compound & space group & system & functional & remark & total magnetic moment per atom [μB per atom] \\
\hline
Mn2Fe5 & P-1 & (001) surface, 12.3 Å film & HSE12s & - & 3.40 \\
MnRh₂Ga & Fm3̄m, #225 & (110) surface, thickness t = 4.2 Å & HSE06 & doubtful & 1.27 \\